hexagonal zinc telluride (11-20) surface in P63mc, thickness t = 6.4 Å by BLYP (remark: doubtful: it includes the strain energy of another functional's geometry) -> surface energy 0.13 J/m2 [observed: ZnTe (F-43m): surface energy = 0.56 J/m² ((110) face, fracture energy, fracture experiments)]